Computed values

We ran r2SCAN+rVV10 on a surface Ru atom (bonded to 6 Al and 4 Ru, and to C of the adsorbate; 0.1 Å above the adsorbate-free surface's top heavy atom; one of 2 alike) beside intact adsorbed CF on bare RuAl(110) (coverage 1.00 per nm²) (remark: at best metastable, as a reacted form is lower) and found that its minimum Ru–Al bond length is 2.60 Å, its maximum Ru–Al bond length is 2.69 Å, its shortest Ru–Ru bond length is 2.89 Å, its maximum Ru–Ru bond length is 3.02 Å and its interatomic distance of the Ru-C bond (substrate to adsorbate) is 1.92 Å.